Simulation summary

r²SCAN gives Cu3Au-type Ni3Mn a formation energy from the elements of -0.20 eV per atom.

HSE gives TbY3O6 (Ia-3) a formation energy from the elements of -3.71 eV per atom.

r²SCAN+rVV10 gives Sb4Te2Se (P-3m1, no. 164) a formation energy from the elements of -0.12 eV per atom.

r²SCAN gives SnCs2Br2F2 (Pnma, no. 62) a formation energy from the elements of -2.19 eV per atom.

r²SCAN gives TaBi7O16 (P-1, no. 2) a formation energy from the elements of -1.42 eV per atom.

r²SCAN+rVV10 gives MoWNi2Se4Cl4 (P-6m2, no. 187) a formation energy from the elements of -0.89 eV per atom.

r²SCAN predicts that Pt2Au4In (I4/mmm) has a formation energy from the elements of -0.16 eV per atom.

r²SCAN predicts that Mg2AsN3 (Cmc21, no. 36) has a formation energy from the elements of -0.66 eV per atom.

r²SCAN predicts that Li8TaO6 (P-1) has a formation energy from the elements of -2.19 eV per atom.

r²SCAN+rVV10 gives SnTl4Te3 (I4/mcm, no. 140) a formation energy from the elements of -0.33 eV per atom.

r²SCAN gives Fe2Pr2O3S2 (I4/mmm, no. 139) a formation energy from the elements of -2.24 eV per atom.

r²SCAN predicts that thallium antimony telluride (R-3m, no. 166) has a formation energy from the elements of -0.25 eV per atom.

r²SCAN predicts that Ta2LuN2 (R-3m, no. 166) has a formation energy from the elements of -1.39 eV per atom.

r²SCAN gives VTi4B4C3 (P-3m1, no. 164) a formation energy from the elements of -0.95 eV per atom.

r²SCAN gives LiCa3O (Pm-3m) a formation energy from the elements of -1.17 eV per atom.

r²SCAN gives VTaSi4 (P6422, no. 181) a formation energy from the elements of -0.43 eV per atom.